Computed values

## ScPdAs (Pnma)
PET-OMat-S (machine-learned potential) results
cell volume per atom: 17.3 Å^3/atom

## Pt3Se8 (R-3)
r2SCAN results
cell volume per atom: 21.0 Å^3/atom

## Ti2Se3Te (P-6m2)
r2SCAN+rVV10 results
cell volume per atom: 23.6 Å^3/atom

## Ti₆Al₂O (Fm3̄m, cubic)
PBEsol results
cell volume per atom: 14.7 Å^3/atom